DFT results

MnFe5PtNi (space group Amm2) by PBEsol+DMFT => largest paramagnetic-state d-shell local moment at long times 3.313 Bohr magnetons, max. instantaneous d moment 3.528 Bohr magnetons
trigonal potassium germanium fluoride, +2.4% equibiaxial strain in (0001), other strain components zero by GGA-PBEsol => low-frequency dielectric constant 9.8
LuFeZn4 (space group F-43m) by HSE06 (remark: doubtful: the run may have ended in a false, metastable or unconverged electronic or spin state) => net magnetization 0.25 Bohr magnetons per atom
TaRh (space group P4/nmm) by PET-OMat-S (machine-learned potential) => formation energy from the elements -0.42 eV atom⁻¹
CdZn5SSe5 (space group P3m1) by r²SCAN => hole eff. mass (directional harmonic avg.) 0.356 m₀
platinum monosilicide (PtSi) (space group P63/mmc), lattice parameters set to PtGe values by GGA-PBEsol => elastic constant C13 70.06 GPa, elastic constant C33 350.1 GPa, elastic constant C44 46.72 GPa, Poisson's ratio (Voigt–Reuss–Hill average) 0.329, isotropic aggregate V_P 4.305 km/s, polycrystalline transverse sound velocity 2.174 km/s
cotunnite hafnium(IV) oxide, -1% [010] uniaxial strain by r²SCAN => a 5.532 Å, length of lattice vector b 3.267 Å, lattice parameter c 6.454 Å, D_calc 11.99 g cm⁻³, average distance from each atom to its closest neighbor 2.128 Å, minimum first-shell coordination distance d_min of Hf 2.110 Å; vs experiment: unstrained HfO2 (phase not stated): density 10.108 g/cm³ (X-ray diffraction)
LaFe2Ga (space group P63/mmc), on the lattice of LaFe2Si by PET-OMat-S (machine-learned potential) => B_0 115 GPa
CdBe2S2Se (space group R3m) by r²SCAN => min. optical phonon freq. at Γ (imag. as negative) 59.31 1/cm
ScGaF6 (space group R-3) by HSE06 (remark: doubtful) => electron band mass 1.06 m₀
Fe6PtNi2 (space group P-3m1) by GGA-PBEsol => electronic DOS in a window of about ±0.2 eV centered on the Fermi energy 1.038 states/eV per atom, spin polarisation in the vicinity of the Fermi level -61.43 %, largest atomic spin magnetic moment 2.682 Bohr magnetons
ordered InP0.2Sb0.8 (space group R3m) by AM05 => electronic DOS in a window of about ±0.2 eV centered on the Fermi energy 0.047 states/eV per atom